Calculated properties

## In2Ga7AlAs10 (P1)
r2SCAN+rVV10 results
formation energy: -0.42 eV/atom

## Hg$_{14}$CuAg$_{8}$GdB$_{8}$Se$_{32}$ (P$\bar{4}$)
r2SCAN+rVV10 results
density: 7.19 g/cm³
energy above competing phases: 72 meV/atom
cohesive energy: 3.05 eV/atom

## ScS$_{2}$ (C2/m)
r²SCAN results
volume: 21.3 Å³/atom

## Ti2Os3Ge (P-3m1), (10-10) surface
r²SCAN results
remark: may be polar
surface energy: 3.03 J/m2

## Al$_{5}$IrOs$_{3}$Si (P4mm)
PBEsol results
volume: 13.5 Å³/atom

## La$_{5}$Ba$_{2}$As$_{3}$S$_{4}$ (R3m)
r²SCAN results
bulk modulus: 65 GPa

## Nb$_{4}$Ca$_{3}$O$_{12}$F$_{2}$ (C2/c)
r²SCAN results
formation energy: -3.28 eV/atom

## Ta6B4C5 (C2/m), no spin
r²SCAN results
density: 12.98 g/cm³
cohesive energy: 7.92 eV/atom
states at Fermi level: 0.271 per eV per atom

## Al$_{4}$Ni$_{3}$CoMn$_{8}$ (110) (P$\bar{4}$3m)
r²SCAN results
surface energy: 1.82 J/m2

## V$_{2}$KO$_{5}$ (Pmmn)
PBEsol results
largest atomic moment: 0.29 μB
magnetisation: 0.00 T
lead of parallel spins over the best other order: -20 meV per magnetic atom

## V$_{16}$Zn$_{6}$GdNaO$_{48}$ (C2)
r²SCAN results
formation energy: -2.42 eV/atom

## PtMg$_{5}$Ca$_{18}$O$_{24}$ (P$\bar{1}$)
PBE0 results
calculated band gap: 4.05 eV

## Fe$_{3}$CoLaBa$_{7}$S$_{16}$ (Pm)
r2SCAN+rVV10 results
density: 4.35 g/cm³
energy above competing phases: 49 meV/atom
cohesive energy: 4.82 eV/atom
states at Fermi level: 0.15 per eV per atom

## TiW3N6 (P63/mcm)
r²SCAN results
bulk modulus: 239 GPa

## Ir$_{3}$Co$_{2}$ (0001) (R$\bar{3}$m)
r²SCAN results
work function: 5.36 eV

## IrPd$_{2}$O$_{6}$ (P4$_{2}$/mnm)
PBEsol results
formation energy: -0.59 eV/atom